[r²SCAN] Ga₄AlN₄Sb [R3m]: density = 5.603 g/cm³, mean NN distance = 2.016 Å, unit-cell edge length a = 3.152 Å, lattice constant c = 49.97 Å, avg. NN distance at the Sb site (4 neighbors) = 3.050 Å
[DFT-LDA] InGaV2O8 [C2/m] (remark: doubtful): mh* (harmonic average over directions) = 1.422 mₑ
[AM05] CaAgGa₂Si [Imm2], on the lattice of CaCuGa2Si: D(E) averaged from about 0.2 eV below to about 0.2 eV above EF = 0.190 states/eV per atom
[GGA-PBEsol] RbK₄AuP₂ [R-3m]: Hill shear modulus = 8.37 GPa, Young's modulus E in the Hill approximation = 22.23 GPa, c11 = 38.73 GPa, c12 = 17.65 GPa, c13 = 8.12 GPa
[r²SCAN] Ba2TaSnO6 [P4/mmm], -0.75% uniaxial strain along [110]: average transverse strain = 0.216 %
[r²SCAN] In₅GaAl₂O₁₂ [P1], +1% biaxial strain in the (100) plane (remark: doubtful: the result may have an error that comes from the set-up or the analysis): maximum first-shell bond length around oxygen = 2.299 Å
[r²SCAN+D3(BJ)+SOC] Sc2IrAg [P4/mmm]: D(E) averaged from about 0.2 eV below to about 0.2 eV above EF = 0.542 states/eV per atom, mean magnitude of the group velocity on the Fermi surface = 4.911 10⁵ m/s
[r²SCAN] B₂PAs [P-4m2], -1.2% uniaxial strain along [100]: lattice constant c = 4.674 Å, density = 4.230 g/cm³, mean NN distance = 1.991 Å, shortest B–neighbor distance in the first coordination shell = 1.970 Å, maximum first-shell bond length around boron = 2.051 Å, average transverse strain = 0.138 %
[GGA-PBEsol] Ti₅WSb₂ [P-4m2]: B0 = 151 GPa
[HSE] Sr₂Cr₃As₂O₂ [I-4m2]: total magnetic moment per atom = 0.36 Bohr magnetons per atom
[GGA-PBEsol] ScGaSe₂O₆F₂ [Pm] (remark: doubtful): mh* (harmonic average over directions) = 2.130 mₑ
[r²SCAN+rVV10] Cd3PbTe4 [Pmm2]: volume per atom = 37.5 Å³/atom
[r²SCAN] Hf₂Co₃Al [R-3m]: volume per atom = 13.9 Å³/atom
[PET-MAD-S 1.6 (machine-learned potential)] Mg₄GaNbO₈ [F-43m]: lowest q = 0 optical phonon frequency ν_opt (minus sign if imaginary) = 152.1 1/cm, average κL at 300 K = 11.49 W m⁻¹ K⁻¹, κl,avg (300 K, no isotope scattering) = 11.60 W m⁻¹ K⁻¹
[GGA-PBEsol] ScRhCuMg [F-43m]: D(E) averaged from about 0.2 eV below to about 0.2 eV above EF = 0.634 states/eV per atom, mean magnitude of the group velocity on the Fermi surface = 4.908 10⁵ m/s, Hill shear modulus = 35.46 GPa, Young's modulus E in the Hill approximation = 96.25 GPa, c11 = 136.4 GPa, c12 = 100.1 GPa
[r²SCAN+D3(BJ)] Pt₃S₂Se₄ [P-3m1]: unit-cell edge length a = 3.664 Å, lattice constant c = 15.66 Å, density = 8.799 g/cm³, mean NN distance = 2.471 Å